First-principles data

NaBiF₂Br₂ (space group #99), -1% biaxial strain parallel to (001) by HSE06 → calculated energy band gap 2.29 eV
BaCu₂PAs (space group #107) by SevenNet-0 (machine-learned potential) (remark: doubtful: it relaxed to a cell whose proportions differ from the given one's by over 8%) → mean atomic volume 19.6 Å³ per atom